formula & system & functional & remark & result \\
\hline
Zr(CH3O)(CH3) adsorbed on Si-terminated ZrSi2(021) (axes c < a < b) & - & r2SCAN+rVV10//rev-vdW-DF2 & the same calculation in rev-vdW-DF2 missed its lab check & formation energy (reference phases: Zr(s), CH$_4$(g), H$_2$O(g), H$_2$(g)) -1.03 eV \\
elementary step HI* → H* + I* on Cl/Rh(111) (Cl precoverage 7.0 nm⁻²) & A = 1.01 nm² & rev-vdW-DF2 & - & stretched I-H bond length in the TS geometry (bond breaking) 1.71 angstrom; ν$_{imag}$ of the transition state (magnitude, slab frozen) 484 cm⁻¹; q$_{Bader}$(ads) at the TS 0.22 e; zero-point energy correction to the forward activation energy -0.05 eV \\